First-principles data

According to r²SCAN, La₆CoIrSn₂ (No. 12) has a ⟨q_Bader⟩(La) of 1.23 e, a ⟨q_Bader⟩(Co) of -1.52 e, a ⟨q_Bader⟩(Ir) of -1.91 e and a ⟨q_Bader⟩(Sn) of -1.96 e.

According to r²SCAN+rVV10, C₁₂H₁₈Cl₂N₂O₂ (No. 2) has a ⟨q_Bader⟩(C) of 0.20 e, a ⟨q_Bader⟩(H) of 0.24 e, a ⟨q_Bader⟩(O) of -1.25 e, a ⟨q_Bader⟩(N) of -1.33 e and a ⟨q_Bader⟩(Cl) of -0.78 e.

According to r²SCAN, SrPd₆Ga₁₂ (No. 166) has a ⟨q_Bader⟩(Sr) of 1.41 e, a ⟨q_Bader⟩(Pd) of -0.75 e and a ⟨q_Bader⟩(Ga) of 0.26 e.

According to r²SCAN+rVV10, K₈I₃BrCl₄ (No. 166) has a ⟨q_Bader⟩(K) of 0.84 e, a ⟨q_Bader⟩(I) of -0.81 e, a ⟨q_Bader⟩(Br) of -0.85 e and a ⟨q_Bader⟩(Cl) of -0.86 e.

At the r²SCAN+rVV10 level, BaSr3Cu4 (P3m1) shows a ⟨q_Bader⟩(Ba) of 0.86 e, a ⟨q_Bader⟩(Sr) of 0.88 e and a ⟨q_Bader⟩(Cu) of -0.87 e.

According to r²SCAN, Y₆Au₂S (No. 14) has a ⟨q_Bader⟩(Y) of 1.24 e, a ⟨q_Bader⟩(Au) of -2.84 e and a ⟨q_Bader⟩(S) of -1.76 e.

At the r²SCAN level, Nb₂P (No. 62) shows a ⟨q_Bader⟩(Nb) of 0.80 e and a ⟨q_Bader⟩(P) of -1.61 e.

According to r²SCAN, ScZrAu₂Zn₂ (No. 164) has a ⟨q_Bader⟩(Sc) of 1.57 e, a ⟨q_Bader⟩(Zr) of 1.49 e, a ⟨q_Bader⟩(Au) of -1.51 e and a ⟨q_Bader⟩(Zn) of -0.02 e.

According to r²SCAN+U+rVV10, RbNiRhCl6 (P312) has a ⟨q_Bader⟩(Rb) of 0.89 e, a ⟨q_Bader⟩(Ni) of 1.17 e, a ⟨q_Bader⟩(Rh) of 1.03 e and a ⟨q_Bader⟩(Cl) of -0.52 e.

According to r²SCAN, Au₄InSi (No. 2) has a ⟨q_Bader⟩(Au) of -0.47 e, a ⟨q_Bader⟩(In) of 0.87 e and a ⟨q_Bader⟩(Si) of 0.99 e.

According to r²SCAN, MoPt₂Ag (No. 123) has a ⟨q_Bader⟩(Mo) of 1.01 e, a ⟨q_Bader⟩(Pt) of -0.58 e and a ⟨q_Bader⟩(Ag) of 0.15 e.

According to r²SCAN, ZrPd2Bi (P4/mmm) has a ⟨q_Bader⟩(Zr) of 1.73 e, a ⟨q_Bader⟩(Pd) of -0.85 e and a ⟨q_Bader⟩(Bi) of -0.03 e.

According to r²SCAN+rVV10, NaTl₂InI₆ (No. 146) has a ⟨q_Bader⟩(Na) of 0.86 e, a ⟨q_Bader⟩(Tl) of 0.64 e, a ⟨q_Bader⟩(In) of 1.26 e and a ⟨q_Bader⟩(I) of -0.57 e.

According to r²SCAN+rVV10, MgAu₂F₈ (No. 12) has a ⟨q_Bader⟩(Mg) of 1.81 e, a ⟨q_Bader⟩(Au) of 1.59 e and a ⟨q_Bader⟩(F) of -0.62 e.

At the r²SCAN+rVV10 level, LiCuPa₂Se₆ (No. 1) shows a ⟨q_Bader⟩(Li) of 0.90 e, a ⟨q_Bader⟩(Cu) of 0.40 e, a ⟨q_Bader⟩(Pa) of 2.17 e and a ⟨q_Bader⟩(Se) of -0.94 e.

According to r²SCAN+rVV10, TlAcI₄ (No. 12) has a ⟨q_Bader⟩(Tl) of 0.60 e, a ⟨q_Bader⟩(Ac) of 2.04 e and a ⟨q_Bader⟩(I) of -0.66 e.

At the r²SCAN level, Nb₂Ni₅Te₆ (No. 2) shows a ⟨q_Bader⟩(Ni) of -0.11 e, a ⟨q_Bader⟩(Nb) of 1.27 e and a ⟨q_Bader⟩(Te) of -0.33 e.

At the r²SCAN level, molybdenum triboride (No. 166) shows a ⟨q_Bader⟩(Mo) of 1.20 e and a ⟨q_Bader⟩(B) of -0.40 e.

According to r²SCAN+U, Ca₂CrTaO₆ (No. 11) has a ⟨q_Bader⟩(Ca) of 1.60 e, a ⟨q_Bader⟩(Cr) of 1.89 e, a ⟨q_Bader⟩(Ta) of 2.97 e and a ⟨q_Bader⟩(O) of -1.34 e.

According to r²SCAN, Sc₅Sb₂Te₂ (No. 64) has a ⟨q_Bader⟩(Sc) of 1.40 e, a ⟨q_Bader⟩(Sb) of -1.85 e and a ⟨q_Bader⟩(Te) of -1.64 e.

At the r²SCAN level, AgCuTiSe3 (P21/m) shows a ⟨q_Bader⟩(Ag) of 0.40 e, a ⟨q_Bader⟩(Cu) of 0.35 e, a ⟨q_Bader⟩(Ti) of 1.70 e and a ⟨q_Bader⟩(Se) of -0.82 e.

At the r²SCAN+rVV10 level, CsCdAmTe₃ (No. 63) shows a ⟨q_Bader⟩(Cs) of 0.78 e, a ⟨q_Bader⟩(Cd) of 0.48 e, a ⟨q_Bader⟩(Am) of 1.49 e and a ⟨q_Bader⟩(Te) of -0.92 e.

According to r²SCAN, Na₄Li₂SnO₅ (No. 107) has a ⟨q_Bader⟩(Na) of 0.84 e, a ⟨q_Bader⟩(Li) of 0.89 e, a ⟨q_Bader⟩(Sn) of 2.33 e and a ⟨q_Bader⟩(O) of -1.49 e.

At the r²SCAN level, FeRh4Al5 (P4/mmm) shows a ⟨q_Bader⟩(Fe) of -1.99 e, a ⟨q_Bader⟩(Rh) of -2.07 e and a ⟨q_Bader⟩(Al) of 2.06 e.